Simulation summary

Q: What does optB86b-vdW give for bilayer InSe (parallel, AbbA BccB stacking) (stacking written from the bottom layer up, anion sites capitalized) (remark: not checked against measurements)?
A: The out-of-plane potential difference (top minus bottom, in vacuum) is -9.7 mV, the rigid-layer shear mode frequency is 13.0 cm⁻¹, the out-of-plane rigid-layer mode frequency is 23.1 cm⁻¹ and the V_top − V_bottom (mean electrostatic potential at each layer's atoms) is -9.9 mV.

Q: What does HSE06-D3(BJ) on r2SCAN+rVV10 geometries give for Janus MoSSe (Se-Mo-S from bottom to top) on monolayer MoSe2 with AbA CaC stacking (registry given bottom first, anions in caps, strained to a shared lattice constant a) (remark: not checked against measurements)?
A: The out-of-plane potential difference (top minus bottom, in vacuum) is -731.1 mV.

Task: estimate the rev-vdW-DF2 result for bilayer 3R-WS2 with stacking sequence AbA-BcB from bottom to top (biaxial strain ε = +2%, site order: bottom to top, uppercase = anion) (remark: not checked against measurements).
Answer: out-of-plane potential difference (top minus bottom, in vacuum) -67.7 mV, rigid-layer shear mode frequency 17.9 cm⁻¹, out-of-plane rigid-layer mode frequency 30.0 cm⁻¹, energy spacing between the highest and second-highest valence bands at K 76 meV and V_top − V_bottom (mean electrostatic potential at each layer's atoms) -67.2 mV

Q: What does HSE06-D3(BJ) on r2SCAN+rVV10 geometries give for a 7-layer stack of MoS2 in AbA BcB CaC AbA BcB CaC AbA stacking (sites lettered from the bottom, anions in capitals) (remark: not checked against measurements)?
A: The out-of-plane potential difference (top minus bottom, in vacuum) is -308.7 mV and the out-of-plane 2D polarisation (positive upwards) is -2.733 pC/m.

Task: estimate the rev-vdW-DF2 result for a bilayer of WSSe (Se-W-S from the bottom) on MoSSe (Se-Mo-S from the bottom) midway between AbA BcB and AbA CaC stacking (registry given bottom first, anions in caps, strained to a shared lattice constant a) (remark: not checked against measurements).
Answer: out-of-plane potential difference (top minus bottom, in vacuum) -1341.2 mV

Q: What does rev-vdW-DF2 give for a parallel bilayer of WSe2 in AbA BcB stacking (under a vertical pressure of 1 GPa, sites lettered from the bottom, anions in capitals) (remark: not checked against measurements)?
A: The out-of-plane potential difference (top minus bottom, in vacuum) is -67.2 mV, the rigid-layer shear mode frequency is 17.5 cm⁻¹, the out-of-plane rigid-layer mode frequency is 30.4 cm⁻¹, the energy spacing between the highest and second-highest valence bands at K is 79 meV and the V_top − V_bottom (mean electrostatic potential at each layer's atoms) is -64.7 mV.

Task: estimate the rev-vdW-DF2 result for bilayer PtS2 stacked AbC AcB with one layer rotated in plane by 180° (biaxial strain ε = +4%, site order: bottom to top, uppercase = anion) (remark: not checked against measurements).
Answer: out-of-plane potential difference (top minus bottom, in vacuum) 99.7 mV, rigid-layer shear mode frequency 20.7 cm⁻¹, out-of-plane rigid-layer mode frequency 33.4 cm⁻¹ and V_top − V_bottom (mean electrostatic potential at each layer's atoms) 91.1 mV

Q: What does optB86b-vdW give for an antiparallel bilayer of SnSe2 on HfSe2 midway between AbC AcB and AbC BaC stacking (sites lettered from the bottom, anions in capitals, strained to a common lattice) (remark: not checked against measurements)?
A: The out-of-plane potential difference (top minus bottom, in vacuum) is -8.6 mV.